Computed values

Task: estimate the r2SCAN+rVV10 result for Ba2Ca2SbAsO [I4mm].
Answer: electrons per atom (filled shells, As 4s) 1.8, band centre from the valence band top (filled shells, As 4s) -9.25 eV, electrons per atom (filled shells, As 4p) 4.9, band centre from the valence band top (filled shells, As 4p) -1.21 eV, electrons per atom (filled shells, O 2p) 5.4 and band centre from the valence band top (filled shells, O 2p) -3.26 eV

Q: What does DFT-r2SCAN give for Ca2Mg3Al [R-3m, #166]?
A: The resistivity times mean free path along worst axis is 15.8 ×10⁻¹⁶ Ω m².

Task: estimate the DFT-r2SCAN result for CaY2Mg [P4/mmm, #123].
Answer: permittivity at 633 nm (ε1) -6.6 and permittivity at 633 nm (ε2) 13

Q: What does DFT-HSE06 give for RbLaCu2P2 [P-3m1, #164]?
A: The calculated band gap is 0.00 eV.

Task: estimate the DFT-r2SCAN result for Sc5PS5 [C2/m, #12].
Answer: width of hyperbolic range 0.00 eV and mean interband ε2 from 800 to 2500 nm 5.6

Q: What does DFT-r2SCAN give for YCoSb2 [P4/nmm, #129] (remark: metallic, and in good metals electrons carry most of the heat)?
A: The bulk over shear modulus is 1.77, the longitudinal sound speed is 4.32 km/s, the transverse sound speed is 2.45 km/s, the mean sound speed is 2.73 km/s, the Debye temperature is 289 K and the minimum lattice thermal conductivity is 0.65 W/(m K).

Task: estimate the DFT-r2SCAN result for Ca4AsP2 [I-42d].
Answer: volume 24.2 Å³/atom

Q: What does DFT-r2SCAN give for Y3MgPd2 [P4/mmm, #123]?
A: The shear modulus is 22.7 GPa, the Young's modulus is 60.5 GPa, the Poisson ratio is 0.33, the density is 5.91 g/cm³, the hydrostatic bulk modulus is 53.8 GPa and the universal anisotropy index is 2.2.